First-principles data

surface reaction HI_ad → H_ad + I_ad on Ir(111) in the presence of 7.8 preadsorbed Cl per nm², 1.03 nm² cell by rev-vdW-DF2 (remark: this method missed its lab check on clean surfaces' barriers; the layer rearranges into a higher form than its reference, and a lower one may exist; the search may have missed a lower arrangement of the layer) → reaction barrier measured from the adsorbed reactant 0.23 eV, reverse activation energy relative to the separately adsorbed products 1.02 eV
dissociation of adsorbed CH2C(CH2)NH into adsorbed CH2C(CH2)N and H on Ni/Si-terminated NiSi(010) (b < a < c setting) by r2SCAN+rVV10//rev-vdW-DF2 (remark: the same calculation in rev-vdW-DF2 missed its lab check) → reaction barrier measured from the adsorbed reactant 1.25 eV
H atom transfer from adsorbed CH3NH to the Al-terminated NiAl(100) surface, leaving CH3N* by optB88-vdW//rev-vdW-DF2 (remark: the same calculation in rev-vdW-DF2 missed its lab check) → reaction barrier measured from the adsorbed reactant 1.15 eV
the reaction TiCpCl3* → Ti(cyclo[CCHCHCHCH])Cl3* + H* on Al-terminated Al3Ti(110) precovered with 2.9 CH3CH(CH2)CH3 per nm², 1.4 nm² cell by RPBE//rev-vdW-DF2 (remark: the program warned about an electronic state; the layer rearranges into a higher form than its reference, and a lower one may exist; the search may have missed a lower arrangement of the layer; the reactant is unbound in this method, so this means little) → reaction barrier measured from the adsorbed reactant 2.20 eV
the reaction HCOOH* → CHOH* + O* on Mo(110) precovered with 10.7 CO per nm², 1.12 nm² cell by r2SCAN+rVV10//rev-vdW-DF2 (remark: the same calculation in rev-vdW-DF2 missed its lab check on clean surfaces' barriers) → reaction barrier measured from the adsorbed reactant 0.76 eV, reverse activation energy relative to the separately adsorbed products 1.46 eV, transition-state destabilisation relative to the clean surface, both energies referenced to the gas (positive = less stable) 1.30 eV
reaction Ni(tmeda)(C2H5)Cl* → Ni(tmeda)(C2H4)Cl* + H* on Al-terminated Ni2Al3(10-11), tmeda: tetramethylethylenediamine by RPBE//rev-vdW-DF2 (remark: a bond is so stretched that an adsorbate may be little more than its pieces; a pose with a barely broken bond is lower; further bonds break past the saddle) → reaction barrier measured from the adsorbed reactant 1.58 eV
reaction Hdmap* → dmap* + H* on Al/Cu-terminated θ-CuAl2(101), Hdmap: 1-dimethylamino-2-propanol, dmap: 1-dimethylamino-2-propoxide by r2SCAN+rVV10//rev-vdW-DF2 (remark: the same calculation in rev-vdW-DF2 missed its lab check) → reaction barrier measured from the adsorbed reactant 0.41 eV, apparent activation barrier, referenced to the gas-phase reactant -1.22 eV
reaction Al(CH3)3* → Al(CH3)2* + CH3* on Ru(10-15) precovered with 2.4 Me-amd per nm², 1.69 nm² cell, Me-amd: N,N'-dimethylacetamidinate by r2SCAN+rVV10//rev-vdW-DF2 (remark: the same calculation in rev-vdW-DF2 missed its lab check on clean surfaces' barriers; an adsorbed state may be short-lived; it may split as it lands; the barrier may be far too high, as the path may not begin at the reactant's lowest pose) → reaction barrier measured from the adsorbed reactant 0.54 eV
reaction CH* → C* + H* on Sc/Si-terminated ScSi(010) (axes c < a < b) by optB88-vdW//rev-vdW-DF2 (remark: the same calculation in rev-vdW-DF2 missed its lab check) → reaction barrier measured from the adsorbed reactant 1.21 eV
CH3OH(a) → CH3(a) + OH(a) on Rh(111) precovered with 3.0 × 10¹⁴ PF3/cm², 1.01 nm² cell by r2SCAN+rVV10//rev-vdW-DF2 (remark: the same calculation in rev-vdW-DF2 missed its lab check on clean surfaces' barriers; the slab's lower magnetic state isn't used) → reaction barrier measured from the adsorbed reactant 1.93 eV, reverse activation energy relative to the separately adsorbed products 2.21 eV, apparent activation barrier, referenced to the gas-phase reactant 0.98 eV, transition-state destabilisation relative to the clean surface, both energies referenced to the gas (positive = less stable) -0.12 eV
SiH3CH3* → SiH2CH3* + H* over Si-terminated CoSi2(111) in the presence of 1.8 PF3 per nm², 1.12 nm² cell by rev-vdW-DF2 (remark: this method missed its lab check on clean surfaces' barriers) → reaction barrier measured from the adsorbed reactant 0.47 eV, reverse activation energy relative to the separately adsorbed products 1.26 eV, transition-state destabilisation relative to the clean surface, both energies referenced to the gas (positive = less stable) 0.01 eV
dissociation of adsorbed CHOH into adsorbed HCO and adsorbed H on the Si-terminated (021) surface of ZrSi2 (c < a < b setting) by optB88-vdW//rev-vdW-DF2 (remark: the same calculation in rev-vdW-DF2 missed its lab check) → reaction barrier measured from the adsorbed reactant 0.49 eV